adsorbate-free (111) surface of CoSi2 with Si/Co/Si as its top three atomic layers, N atom (bonded to 2 C and Hf, and to Si of the surface; one of 3 alike) of intact adsorbed HfCp(NMe2)3, surface coverage 0.91 nm⁻²; r2SCAN on r2SCAN+rVV10 geometries (remark: partly dissociated, with a bond stretched by over 18%); max–min spread in initial-state N 1s chemical shifts among like atoms 0.07 eV